Calculated properties

the reaction Zn(C2H5)F* → Zn(C2H5)* + F* on Pt(111) / r2SCAN+rVV10//rev-vdW-DF2 (remark: this method puts whole depositions too far uphill) / reaction energy (each species adsorbed separately): 0.36 eV
adsorbate-free (100) surface of Si0.5Ge0.5 with p(2×2)-ordered tilted dimers, C atom (bonded to 3 H and Si; one of 2 alike) of intact adsorbed SiMe2(NMe2)2, surface concentration Γ = 0.82 nm⁻² / r2SCAN ΔSCF on r2SCAN+rVV10 geometries (remark: its lab check passed, but had no case like this; one random arrangement of the alloy; at best metastable, as a reacted form is lower) / core-level C 1s binding energy (from the vacuum level of the adsorbate-free surface, calibrated to one measured line): 289.47 eV
reaction Ni(CH2CHCH2)2(g) + 4 SiH3N(CH3)2(g) → NiSi2(s) + 2 SiH3CH2CHCH2(g) + 4 HN(CH3)2(g) + H2(g) / optB88-vdW//rev-vdW-DF2 (remark: this method missed its lab check, putting depositions too far uphill) / electronic reaction energy: -1.17 eV / reaction free energy with each gas at 1 bar (200 °C): -2.16 eV / reaction free energy with each gas at 1 bar (300 °C): -2.42 eV / reaction free energy with each gas at 1 bar (400 °C): -2.68 eV
α-Ga2O3 (R-3c) doped with Hf on 6.25% of the Ga sites (2.6×10²¹ cm⁻³), periodic neutral impurities, r2SCAN lattice of the undoped host, spin-orbit coupling neglected / LAK on r2SCAN geometries (remark: the same calculation in HSE06 missed its lab check) / calculated change in the band gap (undoped host with as many electrons in jellium): -0.030 eV / optical effective mass (undoped host with as many electrons in jellium): 0.532 m_e / unscreened plasma energy (undoped host with as many electrons in jellium): 2.59 eV
gaseous pyrazole / binary-encounter-Bethe (BEB) theory on G0W0 levels//ωB97X-D3(BJ) (remark: not checked against measurements) / electron-impact ionization rate coefficient (Maxwellian electrons, kT = 2 eV): 3.3e-16 m³/s / electron-impact ionization rate coefficient (Maxwellian electrons, kT = 3 eV): 2.4e-15 m³/s / electron-impact ionization rate coefficient (Maxwellian electrons, kT = 5 eV): 1.5e-14 m³/s / electron-impact ionization rate coefficient (Maxwellian electrons, kT = 10 eV): 7.5e-14 m³/s
β-Ga2O3 (C2/m) containing Pb_Ga defects at 6.3×10²⁰ cm⁻³ (1.67% of all Ga sites), periodically repeated neutral dopants, site with 6 O neighbors and point symmetry m, r2SCAN lattice constants of the pristine host, no SOC / TASK on r2SCAN geometries (remark: not checked against measurements; another form is close in energy, and other methods may prefer it; one dopant per cell can't show mixed charge states) / number of free carriers per dopant in the host's bands: 0.00
monoclinic zirconium(IV) oxide in P2_1/c, #14, Sc–F complex (Sc_Zr–F_O), charge +1, spin 1/2, on the O site with 3 Zr at a mean 2.09 Å, about C1 symmetry, nucleus: Zr with 7 O at 2.04 to 2.26 Å, 2.26 Å from the atom with the most spin / hybrid DFT (HSE06) (remark: the isotropic part is numerically unsure by about 3 MHz; the isotropic part lacks core polarization) / isotropic ⁹¹Zr hyperfine coupling a: 8.45 MHz
α-In2Se3-type Al2SeTe2 monolayer ordered Te-Al-Se-Al-Te upward, in a form with both metals fourfold, on the polar form's lattice / r2SCAN+rVV10 (remark: not checked against measurements) / energy relative to the polar form: 114.87 meV per 5-atom cell
TiN(001)/amorphous HfO2/TiN(001), Hf atom (bonded to 6 O at 2.01 to 2.78 Å, 1 F at 2.14 Å and 1 N at 2.73 Å; bonded to the added F; 2.8 Å into the amorphous HfO2 from the electrode's outer plane) at F on O's site (2.0 Å into the amorphous HfO2 from the electrode's outer plane) in a stack / PBEsol ΔSCF on r2SCAN geometries (remark: atoms' shifts narrowly missed their lab check; one small model of the interface; the stack has a lower, rebuilt form; a final state screened by an electron from the metal, up to 1 eV under the poorly screened one; the frozen core made Hf's shifts 21% too large in test molecules) / core-level Hf 4f binding-energy shift (relative to the same atom without the defect): 0.27 eV / initial-state part of the Hf 4f shift (relative to the same atom without the defect): 0.42 eV / final-state (screening) part of the Hf 4f shift (relative to the same atom without the defect): -0.15 eV
amorphous TiSi2O6, one NO molecule, at one cell's lowest site, centred 2.92 Å from the nearest atom of the undisturbed glass, closest contact N to O 2.69 Å / rev-vdW-DF2 on r2SCAN+rVV10 geometries (remark: not checked against measurements; a learned potential made the glass; the search can miss sites where the gas takes an electron or reacts) / solution energy (from the free gas, negative if bound): -0.34 eV
diamond cubic Si in Fd-3m, Pd on Si's site / DFT (r2SCAN) / distance from the Pd atom to its nearest neighbour, Si (charge +2): 2.41 Å / displacement of the Pd atom from the lattice site (charge +2): 0.07 Å / distance from the Pd atom to its nearest neighbour, Si (charge +1): 2.37 Å / displacement of the Pd atom from the lattice site (charge +1): 0.08 Å
the reaction H2* → 2 H* on Ru(0001) precovered with 2.9 CH2CHCH2 per nm², 1.02 nm² cell / harmonic transition-state theory on optB88-vdW//rev-vdW-DF2 (remark: the same calculation in rev-vdW-DF2 missed its lab check on clean surfaces' barriers) / log10 of the backward rate constant in s⁻¹ (300 °C, per site at unit coverages): 7.5 / log10 of the reaction probability per collision from the gas (300 °C, if the layer doesn't block it): 0.0